First-principles data

PET-OMAD-S (machine-learned potential) predicts that Sr8AgN4 (R-3m) has a lowest optical phonon at the zone centre (negative if imaginary) of 44.80 cm⁻¹.
MACE-MPA-0 (machine-learned potential) gives H4P2Yb (I4_1/amd) a lowest optical phonon at the zone centre (negative if imaginary) of -360.0 cm⁻¹.
MACE-MPA-0 (machine-learned potential) predicts that CuGaO6Ti2 (R3) has a lowest optical phonon at the zone centre (negative if imaginary) of 76.55 cm⁻¹.
PBEsol gives CaTl2Bi2 (P63/mmc) a lowest optical phonon at the zone centre (negative if imaginary) of 11.79 cm⁻¹.